DFT results

HSE06 predicts that As1 F3 Ge3 O4 (R3, No. 146) (at a pressure of 8 GPa) has a theoretical electronic band gap of 4.47 eV. Stillinger-Weber (force field) predicts that Hg4 S1 Te3 (P3m1, No. 156) has a bulk elastic modulus of 47 GPa.